Calculated properties

Task: estimate the r2SCAN result for Ba2Sr6Ag [Fm-3m].
Answer: log moment slope with log volume 0.06 and hydrostatic bulk modulus 12.5 GPa

Task: estimate the r2SCAN result for Ti6CoGe2 [P-62m].
Answer: log moment slope with log volume 6.19 and hydrostatic bulk modulus 138 GPa

Q: What does r2SCAN+U give for Ag3Ni3PtO8 [C2/m]?
A: The log moment slope with log volume is 1.15 and the hydrostatic bulk modulus is 115 GPa.

Task: estimate the r2SCAN result for Cr2MnFe [Pmmm].
Answer: log moment slope with log volume 1.59 and hydrostatic bulk modulus 112 GPa